We ran PET-MAD corrected by r2SCAN, by classical dynamics on orthorhombic LiCaH3 (space group No. 62) (element: H, temperature: 600, vacancies: 2) and found that its log₁₀ D*(H) (value or upper bound, 600 K, 2% H vacancies, MD with a DFT-corrected MLIP) is -5.55 cm²/s, its log σ_ion (or upper bound) for H at T = 600 K and 2% H-site vacancy concentration is -0.22 log₁₀ of S/cm and its Arrhenius barrier E_act for H diffusion at a vacancy fraction of 2% on H sites, by MD with a DFT-corrected force field is 0.21 eV.
We ran PET-MAD corrected by rev-vdW-DF2, by classical dynamics on orthorhombic ordered Ba0.5Sr0.5H2 (space group No. 26) (element: H, temperature: 600, vacancies: 2) and found that its log₁₀ D*(H) (value or upper bound, 600 K, 2% H vacancies, MD with a DFT-corrected MLIP) is -5.99 cm²/s and its log σ_ion (or upper bound) for H at T = 600 K and 2% H-site vacancy concentration is -0.77 log₁₀ of S/cm.
We ran PET-MAD corrected by r2SCAN, by classical dynamics on tetragonal BaCa2Ti2H14 (space group No. 139) (remark: an upper limit) and found that its log₁₀ D*(H) (value or upper bound, 600 K, 2% H vacancies, MD with a DFT-corrected MLIP) is -7.34 cm²/s and its log σ_ion (or upper bound) for H at T = 600 K and 2% H-site vacancy concentration is -1.99 log₁₀ of S/cm.
We ran PET-MAD corrected by r2SCAN, by classical dynamics on hexagonal Ba2CaH6 (space group No. 189) (element: H, temperature: 600, vacancies: 2) and found that its log₁₀ D*(H) (value or upper bound, 600 K, 2% H vacancies, MD with a DFT-corrected MLIP) is -5.72 cm²/s and its log σ_ion (or upper bound) for H at T = 600 K and 2% H-site vacancy concentration is -0.49 log₁₀ of S/cm.